{"compound": "BaCoFeAs2", "space_group": "I-4m2", "system": "(100) surface, 7.7 Å film", "method": "CHGNet 0.3.0 (machine-learned potential)", "surface energy [J/m2]": 0.5}
{"compound": "thortveitite-type As2Mg2O7(110) surface", "space_group": "C2/m", "system": "slab thickness = 5.2 Å", "method": "MACE-MPA-0+D3(BJ) (machine-learned potential)", "remark": "doubtful: the cells may differ in a second way, such as a distortion that only some of them made, so their differences needn't come from the stated change", "surface energy [J/m2]": 0.8}
{"compound": "GeO6Te2(010) surface", "space_group": "P21/c", "system": "slab thickness = 10.3 Å", "method": "PBEsol+D3(BJ)", "remark": "doubtful: it includes the strain energy of another functional's geometry", "surface energy [J/m2]": 1.0}
{"compound": "AsClFe(010) surface", "space_group": "Pmn21", "system": "slab thickness = 17.2 Å", "method": "PBE", "remark": "doubtful: it includes the strain energy of another functional's geometry", "surface energy [J/m2]": 1.6}
{"compound": "B1 PbSe(001) surface", "system": "slab thickness = 12.2 Å", "method": "PW91", "remark": "doubtful: it includes the strain energy of another functional's geometry", "surface energy [J/m2]": 0.2}
{"compound": "AlAsInP(11-20) surface", "space_group": "R3m", "system": "slab thickness = 8.1 Å", "method": "LDA", "surface energy [J/m2]": 0.8}
{"compound": "Ni3Te2(100) surface", "space_group": "P21/m", "system": "slab thickness = 12.2 Å", "method": "PBE", "surface energy [J/m2]": 0.2}
{"compound": "wurtzite SeZn(10-10) surface", "system": "slab thickness = 10.3 Å", "method": "PET-OMAD-S (machine-learned potential)", "surface energy [J/m2]": 0.4, "measured": "SeZn (F-43m): surface energy 0.6 J/m² ((110) face, fracture energy, fracture experiments)"}
{"compound": "CdHgTe2", "space_group": "P3m1", "system": "(11-20) surface, 9.1 Å film", "method": "optB88-vdW", "remark": "doubtful: it includes the strain energy of another functional's geometry", "surface energy [J/m2]": 0.2}
{"compound": "FeNi2Pt(11-20) surface", "space_group": "P-6m2", "system": "slab thickness = 3.9 Å", "method": "SevenNet-l3i5 (machine-learned potential)", "surface energy [J/m2]": 1.9}
{"compound": "wurtzite AlN(10-10) surface", "system": "slab thickness = 16.2 Å", "method": "PET-OMAD-S (machine-learned potential)", "surface energy [J/m2]": 2.3}
{"compound": "Ga2S3(11-20) surface", "space_group": "R-3", "system": "slab thickness = 6.2 Å", "method": "r2SCAN+rVV10", "remark": "doubtful: the cells may differ in a second way, such as a distortion that only some of them made, so their differences needn't come from the stated change", "surface energy [J/m2]": 0.2}